Simulation summary

## MoO2(acac)2 adsorbed on Mo(110) precovered with 1.1 acac per nm², 1.75 nm² cell, acac: acetylacetonate
rev-vdW-DF2 results
remark: the program warned about an electronic state; the search may have missed a lower arrangement of the layer
minimum Mo-Mo bond length between adsorbate and surface: 2.48 Å
nearest surface Mo distance from adsorbate C: 2.20 Å
nearest surface Mo distance from adsorbate O: 2.09 Å
longest intra-adsorbate C-C bond length: 1.51 Å
largest C-O bond length inside the adsorbate: 1.43 Å
largest Mo-O bond length inside the adsorbate: 2.19 Å